r²SCAN+rVV10 run on AuNbS2 (space group P6_3/mmc, No. 194), treated as non-magnetic finished: average volume per atom = 18.5 Å³ per atom
r²SCAN run on Co9Pd (space group Amm2) finished: average volume per atom = 11.2 Å³ per atom
r²SCAN run on GaBN2 (space group P21) finished: average volume per atom = 9.3 Å³ per atom
r²SCAN run on Ba9B60O20 (space group P2_1, No. 4) finished: average volume per atom = 10.0 Å³ per atom
r²SCAN+U run on Ba4FeNbO8 (space group P2_1/c, No. 14) finished: average volume per atom = 16.9 Å³ per atom
r²SCAN run on Sr3RuSb3 (space group C2/m) finished: average volume per atom = 33.7 Å³ per atom
r²SCAN+U+rVV10 run on FeNb2O7 (space group P-1, No. 2) finished: average volume per atom = 11.6 Å³ per atom
r²SCAN run on ScGa3O3 (space group C2/m, No. 12) finished: average volume per atom = 14.2 Å³ per atom